Simulation summary

NbMoS2Se2 (space group P3m1) by PBE+D3(BJ) -> density 5.934 g/cm³, mean distance to the nearest neighbour 2.474 Å, lattice constant a 3.286 Å, lattice constant c 12.30 Å, mean distance from the Mo site to its 6 nearest neighbours 2.478 Å